First-principles data

Compound & System & Method & Remark & ΔBE (W 4f, same atom, with defect minus without) [eV] \\
\hline
orthorhombic Hf₀.₅Zr₀.₅O₂ capacitor with W(001) electrodes and 6.0 excess oxygen atoms per nm² & W atom (bonded to 1 N at 1.93 Å, 1 O at 2.03 Å and 6 W at 2.57 to 3.47 Å; bonded to the added N; in the electrode's outer plane that the polarization points towards) at N on O's site (in the electrode's outer plane that the polarization points towards) in a stack & r2SCAN ΔSCF & atoms' shifts narrowly missed their lab check; one small model of the interface; the stack has a lower, rebuilt form; includes a wider rearrangement of the stack; atoms move off their sites & -0.20 \\